DFT results

| Formula | Space group | Method | Cell volume per atom [Å³/atom] |
|---|---|---|---|
| TlHgCa2 | Fm-3m, No. 225 | r²SCAN | 27.6 |